First-principles data

Task: estimate the DFT-r2SCAN result for Cu$_{2}$Hg$_{3}$S$_{4}$ (space group P2$_{1}$/c, No. 14).
Answer: net moment 0.00 μB/atom

Q: What does DFT-r2SCAN give for Ta$_{24}$W$_{7}$Pt (space group Fm-3m, No. 225)?
A: The net moment is 0.00 μB/atom.

Q: What does DFT-r2SCAN give for NaAlTe$_{2}$ (space group Ibam, No. 72)?
A: The net moment is 0.00 μB/atom.

Q: What does DFT-r2SCAN give for CuTa2Te4 (space group Pm)?
A: The net moment is 0.00 μB/atom.

Task: estimate the DFT-r2SCAN result for PrRuSnH2 (space group P63/mmc) (remark: 4f moments left out).
Answer: net moment 0.00 μB/atom

Q: What does r²SCAN+rVV10 give for TbAlSn$_{2}$O$_{7}$ (space group P2$_{1}$/c, No. 14) (remark: 4f moments left out)?
A: The net moment is 0.00 μB/atom.

Q: What does DFT-r2SCAN give for Zr3RuSi3 (space group Pnma)?
A: The net moment is 0.00 μB/atom.

Task: estimate the r²SCAN+rVV10 result for YVB4 (space group Pbam).
Answer: net moment 0.00 μB/atom

Q: What does r²SCAN+rVV10 give for C$_{6}$O$_{2}$N$_{4}$F$_{6}$ (space group P2$_{1}$/c, No. 14)?
A: The net moment is 0.00 μB/atom.

Q: What does B3LYP give for Si$_{16}$SeS$_{31}$ (space group C2, No. 5)?
A: The net moment is 0.00 μB/atom.

Task: estimate the DFT-r2SCAN result for La2MgO2Se2 (space group Ibam).
Answer: net moment 0.00 μB/atom

Q: What does DFT-HSE06 give for Hg$_{2}$OBr$_{2}$ (space group P-1, No. 2)?
A: The net moment is 0.00 μB/atom.